compound; space group; system; theory; remark; result
RuAl; Pm-3m, No. 221; [1-11]-oriented step edge on the (110) face, unreconstructed monolayer-high step modeled by a (3 2 -1) vicinal slab with 6.1 Å terraces, at the Ru site having 10 neighbors within a radius of 3.09 Å; DFT-PBEsol; -; "atomic shift from the bulk-truncated position perpendicular to the vicinal plane (positive toward the vacuum) -0.02 Å; average bond length change relative to bulk -0.9 %; occupied d-band center relative to the Fermi level -1.96 eV"
SiC (111); F-43m, No. 216; Si atom 0.42 Å below the topmost atom on the C-terminated side of a relaxed 20.1 Å thick (1×1) slab, other side Si-terminated, cleaved between planes 1.89 Å apart; DFT (r2SCAN); may depend on the slab's thickness; "atomic displacement along the outward surface normal from the bulk-truncated position 0.04 Å; in-plane shift Δr_∥ from the bulk lattice site 0.00 Å; Bader charge 2.80 e; shortest Si-C interatomic distance 1.827 Å; on-site magnetic moment m 0.05 Bohr magnetons"
CoSi2; -; densely packed step exposing a triangular microfacet (step B) on the (111) facet, fluorite phase, monolayer step from vicinal (553), unreconstructed 14.1 Å terraces topped by an intact Si-Co-Si triple layer, edge termination ranked second in stability by PBEsol at the middle of the chemical potential range, its most undercoordinated atom Si with 4 neighbors, 1 extra Si per repeat unit beyond bulk and terraces, values for the Si having 4 neighbors out to 2.76 Å; DFT-PBEsol; -; "atomic shift from the bulk-truncated position perpendicular to the vicinal plane (positive toward the vacuum) 0.02 Å; average bond length change relative to bulk -1.3 %"
Rh; Fm-3m, No. 225; [11-2]-oriented open step edge on the (111) face, unreconstructed monolayer-high step modeled by a (354) vicinal slab with 10.7 Å terraces, at the Rh site having 11 neighbors within a radius of 3.20 Å; DFT-PBEsol; -; "atomic shift from the bulk-truncated position perpendicular to the vicinal plane (positive toward the vacuum) 0.03 Å; average bond length change relative to bulk -0.2 %; occupied d-band center relative to the Fermi level -2.92 eV"